DFT results

According to DFT (r2SCAN), the 12 non-hydroxyl O atoms (those within 4 Å of the defect) at interstitial H (charge -1; as a hydroxyl; nearest metals Ga at 2.4 Å, Zn at 2.7 Å, In at 2.7 Å, In at 2.9 Å and Ga at 2.9 Å) in amorphous InGaZnO₄ with a low mass density of 4.75 g cm⁻³ (remark: not checked against measurements; a learned potential made the glass; it may ionize in a larger cell; metals trap two of the electrons, and in HSE06 such forms are almost never as stable as charge +1; without the cell's charged background, about 0.2 eV higher per unit of positive charge) has an average initial-state O 1s core-level binding energy shift relative to the same atoms in the defect-free structure of -0.21 eV.